PBEsol run on Hf3Cu (P4/mmm, tetragonal) finished: formation energy from the elements = -0.1 eV/atom
PBEsol run on B2 LuCd, (110) surface, t_film = 12.8 Å finished: workfunction = 3.9 eV
PBEsol run on LiLaAg2P2, (10-10) film, about 15 Å thick (on the ordered crystal's own axes), with Cu for the outermost Ag finished: ionization potential (IP) = 3.3 eV
HSE06 run on Hf3TaNb2C6 (C2/m) (remark: doubtful: it includes the strain energy of another functional's geometry) finished: formation energy from the elements = -0.9 eV/atom
Stillinger-Weber (force field) run on ordered Cd0.75Zn0.25S0.75Se0.25 (Cm, monoclinic) (remark: without LO-TO splitting) finished: maximum zone-center phonon frequency (no LO-TO splitting) = 419 cm⁻¹
optB88-vdW run on Zr4IrGa (I422), (100) surface, 9.9 Å film finished: D(E) averaged from about 0.2 eV below to about 0.2 eV above EF = 1.130 states/eV per atom
SOGGA run on Hf6Zr2C3N5 (Cm, monoclinic), neutral Zr on the Hf site (Zr_Hf) (site 1 of 6), 48-atom cell, chemical potentials of the pure elements (remark: doubtful: it includes the strain energy of another functional's geometry) finished: formation energy E_f = -0.1 eV
MS1 run on ordered Hg0.8Zn0.2Se0.4Te0.6 (R3m, rhombohedral), (11-20) surface, t_film = 8.9 Å finished: electron affinity (EA) = 4.3 eV
PBEsol run on Sr2SiGeS6 (Fm-3m) finished: aggregate shear-wave velocity VS = 3.091 km/s, Debye temperature ΘD from the average sound velocity = 373.6 K
r²SCAN run on LaZrTe3 (C2/m, monoclinic), (110) surface, t_film = 7.8 Å finished: ionization potential (IP) = 4.6 eV
r²SCAN run on TaNbCN (P3m1), B substituting for C, 1 in 9 finished: lattice constant a = 3.007 Å, c-axis length = 5.737 Å, average distance from the dopant site to its 6 nearest neighbors = 2.261 Å, ΔV/V (per-atom volumes) = 0.632 %
r2SCAN+D3(BJ)-ATM run on Ag9Cu (C2/m, monoclinic), (100) surface, t_film = 9.9 Å (remark: doubtful: it includes the strain energy of another functional's geometry) finished: surface energy γ = 1.2 J/m^2
HSE06 run on Zr4MnRh3 (P4/mmm, tetragonal) finished: D(E) averaged from about 0.4 eV below to about 0.4 eV above EF = 0.517 states/eV per atom
LDA run on Sc6Sb3AsSe2 (C2/m), neutral Sb-on-Se antisite, 36-atom cell finished: D(E) averaged from about 0.4 eV below to about 0.4 eV above EF = 0.368 states/eV per atom
HSE06 run on Pb7S6Se (R-3, rhombohedral) finished: theoretical largest gap near EF = 0.873 eV, theoretical energy separation between the highest filled and lowest empty states = 0.873 eV
HSE06 run on TiPd2Au4 (C2/m, monoclinic), Sc substituting for Ti (Sc_Ti), 1 out of 4 finished: substitution energy = -1.1 eV
r2SCAN+D4 run on Cs2Zn2STe2 (C2/m), (110) surface, 8.2 Å film finished: theoretical band gap = 2.7 eV
AM05 run on Sr2Zn3Al4Si (P-4m2, tetragonal) finished: D(E) averaged from about 0.4 eV below to about 0.4 eV above EF = 0.320 states/eV per atom
PBEsol run on Sc2S3 (C2/c) finished: theoretical smallest direct gap = 0.989 eV; vs observed: Sc2S3 (Fddd): band gap = 2.8 eV
PBEsol run on Nd2Ni2Al (Immm, orthorhombic), (100) surface, t_film = 4.1 Å (remark: doubtful) finished: D(E) averaged from about 0.2 eV below to about 0.2 eV above EF = 3.556 states/eV per atom, spin polarisation in the vicinity of the Fermi level = 79.54 %
HSE06 run on ordered Sc2Cd0.5Zn0.5O4 (F-43m, cubic), neutral Zn on the Sc site (Zn_Sc), supercell of 28 atoms finished: theoretical largest gap near EF = 3.772 eV, theoretical energy separation between the highest filled and lowest empty states = 0.096 eV, net spin magnetisation per cell = 1 Bohr magnetons, largest on-site spin moment = 0.236 Bohr magnetons
r2SCAN+D3(BJ) run on Rh8Al (I4/mmm, tetragonal), (110) surface, t_film = 5.7 Å (remark: doubtful: it includes the strain energy of another functional's geometry) finished: surface energy γ = 2.8 J/m^2
r²SCAN run on Ca6Mg2N (Fm-3m, cubic), (111) surface, t_film = 17.7 Å finished: D(E) averaged from about 0.2 eV below to about 0.2 eV above EF = 0.791 states/eV per atom
MACE-MPA-0 (machine-learned potential) run on CrIr5 (Cmmm), (010) surface, 11.4 Å film finished: surface energy γ = 2.6 J/m^2